{"formula": "Ti5MoCo4", "sg": "P4/mmm", "case": "+2.25% (001) biaxial strain", "xc": "OFR2", "calculated band gap [eV]": 0.00}
{"formula": "tin carbide", "sg": "P63mc", "case": "-1.6% [11-20] uniaxial strain", "xc": "optB88-vdW", "V/N [Å³ per atom]": 16.6}
{"formula": "Sr2Ca2Bi2Se", "sg": "I4/mmm", "case": "at 1 GPa", "xc": "r2SCAN", "V/N [Å³ per atom]": 35.0}
{"formula": "Ruddlesden-Popper Sr2SnO4", "sg": "I4/mmm", "case": "at 1.5 GPa", "xc": "PBEsol", "me* [m_e]": 0.35}
{"formula": "LiFeBr2I2", "sg": "C2", "xc": "r2SCAN", "me* [m_e]": 4.90}
{"formula": "Al2B3N3P2", "sg": "R3m", "xc": "PET-OMat-S (machine-learned potential)", "remark": "doubtful: it includes the strain energy of another functional's geometry", "formation energy per atom [eV per atom]": -0.38}
{"formula": "PbBeSTe", "sg": "I-4m2", "xc": "PBEsol", "formation energy per atom [eV per atom]": -0.10}
{"formula": "H6FeO3F3", "sg": "R3m", "xc": "LDA+U", "remark": "not the ground state", "magnetization M [μB per atom]": 0.38}
{"formula": "CsRbMgCrH6", "sg": "P3m1", "case": "spins alternating (10-10) planes", "xc": "HSE06", "highest spin moment of any atom [Bohr magnetons]": 1.984}
{"formula": "Sc2S", "sg": "P63mc", "case": "at 1 GPa", "xc": "r2SCAN", "DOS near EF (about ±0.2 eV) [states/eV per atom]": 0.891}
{"formula": "C2HgN2Se2", "sg": "P21/c", "case": "-1% [010] uniaxial strain", "xc": "r2SCAN+D3(BJ)", "remark": "doubtful", "orientationally averaged effective hole mass (harmonic average) [m_e]": 1.208}
{"formula": "Mg2GeO4", "sg": "C2/m", "xc": "mTASK", "median ħω of optical transitions [eV]": 13.74}
{"formula": "TiRhCoZn", "sg": "F-43m", "xc": "revTPSS", "calculated band gap [eV]": 0.00}
{"formula": "InAl3P2As2", "sg": "Cmm2", "xc": "HSE06", "formation energy per atom [eV per atom]": -0.58}
{"formula": "Pb2NbTaO6", "sg": "P4/mmm", "xc": "WC", "DOS near EF (about ±0.2 eV) [states/eV per atom]": 0.408}
{"formula": "CaNiCoC2", "sg": "I-4m2", "xc": "HISS", "softest optical mode frequency at q = 0 (negative if unstable) [cm-1]": 114.7}